crystal & space group & case & method & computed direct gap E$_g$,dir [eV] \\
\hline
α-dilithium oxide & - & applied [001]–[110] shear of +4.5% & HSE06 & 7.083 \\
monoclinic Li$_2$LaRhO$_4$ & P2/m, no. 10 & - & HSE06 & 3.084 \\